Calculated properties

At the PBEsol level, polar orthorhombic (Pca21) HfO2 with Er on 6.25% of the cation sites and compensating vacancies on 1.56% of the O sites (stress-free, one quasi-random Hf30Er2O63 cell, single domain, axis 1 the long one and 3 along the polarization as counted from fluorite) (remark: not checked against measurements) shows an elastic tensor component C11 of 372 GPa, an elastic tensor component C22 of 381 GPa, an elastic tensor component C33 of 378 GPa, an elastic tensor component C23 of 128 GPa, an elastic tensor component C13 of 118 GPa and an elastic tensor component C12 of 149 GPa. At the ωB97M-V//ωB97X-D3(BJ) level, the gas-phase dissociation CF3CF2CHF2⁻ (much stretched) → CF3CF2CHF⁻ + F (parent molecule: 1,1,1,2,2,3,3-heptafluoropropane) (remark: not checked against measurements; the ion is at best metastable) shows a dissociation energy (T = 0 K) of 3.05 eV.